r2SCAN+D3(BJ)-ATM gives YGe3 in Cmcm, no. 63 (+1% [010] uniaxial strain) a density of electronic states g(E) within roughly 0.2 eV on either side of the Fermi level of 0.283 states/eV per atom, an elastic strain energy of 0.853 meV/atom and a uniaxial stress (tension positive) of 1.311 GPa. HSE gives Ba3B2Ti3O12 in P-62m, no. 189 (+1.6% isotropic strain within the (0001) plane) a calculated lowest direct band-gap energy E_dir of 4.140 eV. HSE predicts that Al2Se5 in I4/m, no. 87 (+2% uniaxial deformation along [100], cell otherwise fixed) has a calculated energy band gap of 2.28 eV. r²SCAN predicts that Al3Bi2SbO6 in C2/m, no. 12 has a density of electronic states g(E) within roughly 0.4 eV on either side of the Fermi level of 0.133 states/eV per atom, a highest Γ-point phonon frequency of the simulation cell of 617.9 cm^-1 and a mixing energy relative to AlBiO2 and AlSbO2 in the C2/m structure of -0.670 meV/atom. SevenNet-l3i5 (machine-learned potential) gives Zr3RhNi2 in P4/mmm an enthalpy of formation of -0.51 eV per atom. HSE12 predicts that Pd3Zn in Pm-3m, no. 221 (-0.75% isotropic strain within the (001) plane) has a min. optical phonon freq. at Γ (imag. as negative) of 124.3 cm^-1. vdW-DF gives Ta2AlC in R-3m, no. 166 (remark: doubtful: it includes the strain energy of another functional's geometry) an enthalpy of formation of -0.44 eV per atom. r²SCAN gives CuSiBiS in R3m, no. 160 (remark: doubtful) an average κL at room temperature of 8.091 W/mK, a κL,c(300 K) of 3.894 W/mK and an average κL at room temperature (isotopically pure) of 8.202 W/mK.